- TaSnSe2 (P-6m2), (11-20) surface plane, film 10.2 angstroms in thickness: hybrid DFT (HSE06) calculated energy band gap 0.00 eV
- Cs2MoOBr5 (I4mm), (100) surface plane, film 7.5 angstroms in thickness: hybrid DFT (HSE06) calculated energy band gap 2.67 eV
- Ag5Cu (Amm2), (010) surface, 8.4 Å film: hybrid DFT (HSE06) calculated energy band gap 0.00 eV
- LaPdGaAl2 (Imm2), (010) surface plane, film 8.7 angstroms in thickness: DFT (PBEsol) calculated energy band gap 0.00 eV
- CsPdO6I (P312): DFT (r2SCAN) calculated energy band gap 2.02 eV
- Rb2YScS4 (P-3m1), (11-20) surface, 7.8 Å film: HISS calculated energy band gap 3.79 eV
- Y3ScAl4 (Im-3m): HSE03 calculated energy band gap 0.00 eV
- K2MnI2Cl4 (I4/mmm): hybrid DFT (HSE06) calculated energy band gap 0.48 eV